First-principles data

When monoclinic Cd1 In2 S2 Se2 [C2, No. 5] is calculated with r2SCAN+rVV10 shifted to the HSE06 gap, the refractive index n along [010] at λ = 589 nm is 2.68, the RI at 589 nm (close to the ab-plane normal) is 2.71 and the refractive index at 589 nm for light polarized at 8° to a is 2.82.

We ran r2SCAN on triclinic Nb2 O18 P4 Ra3 [P-1, No. 2] and found that its closest P–O contact distance is 1.51 angstrom, its closest Nb–O contact distance is 1.75 angstrom and its closest Ra–O contact distance is 2.87 angstrom.

When La4PSe3 [I4/mmm] is calculated with r2SCAN+rVV10, the intraband plasma frequency is 4.65 eV, the r.m.s. Fermi speed is 7.08 ×10⁵ m/s, the ρ·λ is 16.6 ×10⁻¹⁶ Ω m², the ħω_p,min is 4.06 eV, the maximum plasma energy ħω_p is 4.92 eV and the ρλ product along the best axis is 15.0 ×10⁻¹⁶ Ω m².

When tetragonal Li1 Np3 O12 Rb4 [I4/mmm, No. 139] is calculated with r2SCAN+U, the distance to the convex hull is 13 meV atom⁻¹ and the density is 6.50 g/cm^3.